Simulation summary

Crystal & Symmetry & Functional & Remark & Result \\
\hline
rhombohedral RbNiPO$_{4}$ & R$\bar{3}$ & r2SCAN+U & - & volume 14.3 Å³/atom \\
tetragonal SrIr$_{4}$In$_{2}$Ge$_{4}$ & I$\bar{4}$2m & r2SCAN meta-GGA & - & quadrupole coupling size (In) 425 MHz; highest NQR line (In) 69.2 MHz; field gradient Vzz (Ge) -18.9 ×10²¹ V/m²; field gradient's asymmetry (Ge) 0.11; quadrupole coupling size (Ge) 89.6 MHz; highest NQR line (Ge) 14.9 MHz \\
tetragonal Sc$_{5}$GaSb$_{2}$ & I4/mcm & r2SCAN meta-GGA & - & states at the Fermi level per eV per atom of its element (Sc 3d) 0.78; states at the Fermi level per eV per atom of its element (Ga 4s) 0.011; states at the Fermi level per eV per atom of its element (Ga 4p) 0.17; states at the Fermi level per eV per atom of its element (Sb 5s) 0.005; states at the Fermi level per eV per atom of its element (Sb 5p) 0.058 \\
NaLiPaTe3 & Cmcm & r2SCAN+rVV10 & - & energy above hull 42 meV/atom; cohesive energy 3.95 eV/atom; density 5.79 g/cm³; formation energy with spin-orbit coupling -1.091 eV/atom \\
tetragonal LiHfAl$_{6}$ & P4/mmm & r2SCAN meta-GGA & - & field gradient Vzz (Li) 0.07 ×10²¹ V/m²; field gradient's asymmetry (Li) 0.00; quadrupole coupling size (Li) 0.069 MHz; highest NQR line (Li) 0.035 MHz; field gradient Vzz (Hf) -5.01 ×10²¹ V/m²; field gradient's asymmetry (Hf) 0.00 \\
orthorhombic La$_{3}$Rh$_{2}$Ge$_{3}$ & Cmcm & r2SCAN meta-GGA & - & interband ε2 (0.5 eV) 62; interband ε2 (0.75 eV) 42; interband ε2 (1 eV) 33; interband ε2 (1.25 eV) 21; interband ε2 (1.5 eV) 17; interband ε2 (2 eV) 16 \\
tetragonal Ag$_{3}$AlTe$_{4}$ & I$\bar{4}$2m & r2SCAN+rVV10 & - & elastic constant (C11) 51.6 GPa; elastic constant (C12) 49.1 GPa; elastic constant (C13) 46.7 GPa; elastic constant (C33) 60.3 GPa; elastic constant (C44) 9.7 GPa; elastic constant (C66) 10.8 GPa \\
C5H8LiNO4 & P212121 & r2SCAN+rVV10 & - & energy above hull 94 meV/atom; cohesive energy 4.68 eV/atom; density 1.60 g/cm³ \\
orthorhombic Ca$_{4}$AuSnN$_{2}$ & Amm2 & r2SCAN meta-GGA & - & colour CIELAB (L*) 63; colour CIELAB (a*) -1; colour CIELAB (b*) -9; colour CIELAB (C*) 9 \\
orthorhombic LuScS$_{2}$Br$_{2}$ & Pmm2 & r2SCAN+rVV10 shifted to the HSE06 gap & - & onset of direct absorption at 1 per μm 3.60 eV; calculated onset above band gap 0.39 eV; onset of direct absorption at 10 per μm 3.87 eV; direct absorption at 589 nm 0.00 per μm; efficiency of an ideal solar cell 0.5 μm thick by direct absorption 1.1 % \\
triclinic C$_{12}$H$_{14}$O$_{2}$ & P$\bar{1}$ & r2SCAN+rVV10 shifted to the HSE06 gap & - & refractive index at long wavelengths 1.85; electronic permittivity 3.44; refractive index at 589 nm 1.98; birefringence at long wavelengths 0.687; birefringence at 589 nm 0.934; onset of direct absorption at 1 per μm 3.26 eV \\
Fr2FeS2 & Ibam & r2SCAN+rVV10 shifted to the HSE06 gap & - & calculated onset above band gap 0.43 eV; onset of direct absorption at 10 per μm 2.78 eV; direct absorption at 589 nm 0.00 per μm; efficiency of an ideal solar cell 0.5 μm thick by direct absorption 7.3 % \\
monoclinic ZnVO$_{3}$F & P2$_{1}$/m & r2SCAN meta-GGA & - & elastic constant (C11) 169 GPa; elastic constant (C12) 88.0 GPa; elastic constant (C13) 81.0 GPa; elastic constant (C22) 256 GPa; elastic constant (C23) 133 GPa; elastic constant (C33) 204 GPa \\
Y5Si2Sb & I4/mcm & r2SCAN meta-GGA & - & magnetic moment 0.24 μB/atom \\
orthorhombic KInCl$_{4}$ & Pnna & r2SCAN+rVV10 & - & field gradient Vzz (K) -0.32 ×10²¹ V/m²; field gradient's asymmetry (K) 0.80; quadrupole coupling size (K) 0.472 MHz; highest NQR line (K) 0.259 MHz; field gradient Vzz (In) -4.79 ×10²¹ V/m²; field gradient's asymmetry (In) 0.01 \\
triclinic C$_{12}$H$_{13}$N$_{5}$O$_{2}$ & P$\bar{1}$ & r2SCAN+rVV10 & - & electron density of states mass 8.6 m_e; effective density of conduction states at 300 K 6.3e+20 per cm³; distance to the next conduction band 0.00 eV; hole density of states mass 35 m_e; effective density of valence states at 300 K 5.1e+21 per cm³; distance to the next valence band 0.00 eV \\
triclinic C$_{12}$H$_{13}$N$_{3}$S & P$\bar{1}$ & r2SCAN+rVV10 & - & energy above hull 236 meV/atom; cohesive energy 4.82 eV/atom; density 1.40 g/cm³ \\
trigonal Rb$_{3}$NaOs$_{2}$O$_{8}$ & P$\bar{3}$m1 & HSE06 hybrid DFT & - & calculated least direct gap 2.53 eV \\
TmAc3P2N6 & P-3m1 & r2SCAN meta-GGA & - & distance to the next valence band 0.43 eV \\
monoclinic PbAlCl$_{5}$ & C2/c & r2SCAN shifted to the HSE06 gap with spin–orbit coupling & - & refractive index at 589 nm (along b) 1.81; refractive index at 589 nm (nearly perpendicular to the bc plane) 1.81; refractive index at 589 nm (at 3° from c) 2.02 \\
tetragonal LaCuZnGa$_{2}$ & I$\bar{4}$m2 & r2SCAN meta-GGA & metallic, and in good metals electrons carry most of the heat & electronic thermal conductivity by Wiedemann Franz at 300 K 45 W/(m K); bulk over shear modulus 1.76; longitudinal sound speed 4.61 km/s; transverse sound speed 2.62 km/s; mean sound speed 2.92 km/s; Debye temperature 326 K; minimum lattice thermal conductivity 0.77 W/(m K) \\
monoclinic Ag$_{3}$Cd$_{2}$PuO$_{6}$ & C2/m & r2SCAN+U & - & formation energy -1.39 eV/atom \\
ZrSbH & P-6m2 & r2SCAN meta-GGA & - & colour CIELAB (L*) 77; colour CIELAB (a*) 0.00; colour CIELAB (b*) 11; colour CIELAB (C*) 11 \\
tetragonal HfTiIr$_{2}$Cu$_{2}$Ga$_{2}$ & P$\bar{4}$m2 & r2SCAN meta-GGA & - & nearest neighbours (Cu–Ga) 2.60 Å; nearest neighbours (Ti–Cu) 2.60 Å; nearest neighbours (Ir–Ga) 2.62 Å; nearest neighbours (Ti–Ir) 2.62 Å; nearest neighbours (Hf–Ir) 2.72 Å \\
hexagonal CuNbSe$_{2}$ & P6$_{3}$mc & r2SCAN meta-GGA & - & volume 18.9 Å³/atom \\
tetragonal ZnIn$_{3}$ & P4/mmm & r2SCAN meta-GGA & - & nearest neighbours (Zn–In) 2.99 Å; nearest neighbours (In–In) 3.24 Å \\
orthorhombic CoSbTe$_{3}$ & Pnma & r2SCAN+rVV10 & - & states at the Fermi level per eV per atom of its element (Co 3d) 0.064; states at the Fermi level per eV per atom of its element (Sb 5s) 0.001; states at the Fermi level per eV per atom of its element (Sb 5p) 0.034; states at the Fermi level per eV per atom of its element (Te 5s) 0.003; states at the Fermi level per eV per atom of its element (Te 5p) 0.017 \\
monoclinic thallium perrhenate & - & r2SCAN meta-GGA & - & hole mass (at 30° from the normal to the ab plane) 2.5 m_e; hole mass (at 12° from [10−1]) 3.1 m_e; hole mass (along b) 4.0 m_e \\
triclinic Ba$_{11}$Nb$_{6}$S$_{28}$ & P1 & r2SCAN with spin–orbit coupling & - & r2SCAN gap with the coupling 0.78 eV \\
monoclinic Bi$_{4}$HgSeS$_{6}$ & C2/m & r2SCAN+rVV10 & - & nearest neighbours (Hg–S) 2.40 Å; nearest neighbours (Bi–S) 2.61 Å; nearest neighbours (Bi–Se) 2.94 Å \\
La3SiTe2 & Immm & r2SCAN+rVV10 & - & width of hyperbolic range 0.00 eV; mean interband ε2 from 800 to 2500 nm 3.4 \\
Hf2GaSi & P21/m & r2SCAN meta-GGA & - & states at Fermi level with spin-orbit coupling 0.39 per eV per atom \\